At the r2SCAN+rVV10 level, La4Mg(110) surface (I4/mmm) shows an E_vac − EF of 2.98 eV.